Task: estimate the r²SCAN-D4//ωB97X-D3(BJ) result for the gas-phase dissociative electron attachment e⁻ + MoCl4I → MoCl3I + Cl⁻ (remark: not checked against measurements).
Answer: thermodynamic threshold (T = 0 K) -1.45 eV

Q: What does RPBE give for an As dangling bond (backed by one Al, one Ga and one In) near the interface of Al2O3 on As-terminated In0.5Ga0.5As(001) (1.1 Å into the In0.5Ga0.5As from interface 1, the upper As-terminated (001) face of In0.5Ga0.5As against Al2O3, total charge 0, reaction: among the atoms of As• + HF, a step that breaks F-H and forms As-H) (remark: one path at one site in one model; a more direct path may be much lower; not checked against measurements)?
A: The transition-state energy relative to the isolated neutral dangling bond and gas-phase HF is 0.76 eV.

Q: What does TASK on r²SCAN geometries give for heavily doped SiGe (F-43m) with 3.7% substitution of Ge by B ([B] = 8.7×10²⁰ cm⁻³) (non-SOC calculation, ordered alloy host at its undoped r2SCAN lattice constants, periodic neutral impurity array) (remark: the same calculation in HSE06 missed its lab check)?
A: The optical effective mass of the valence-band holes is 0.304 m₀ and the plasma energy Ep without background dielectric screening is 1.98 eV.

Task: estimate the HSE06 result for a complex of an interstitial fluorine atom and a lattice vacancy (F(i)–V(Si)) in silicon (charge -1, spin 1, about C3v symmetry, nucleus: Si with 3 Si at 2.33 to 2.36 Å, with the most spin, mean of 3 alike) (remark: the isotropic part lacks core polarization).
Answer: Si-29 contact hyperfine constant -237 MHz and axial component b of the ²⁹Si hyperfine tensor (A∥ = a + 2b) -19.5 MHz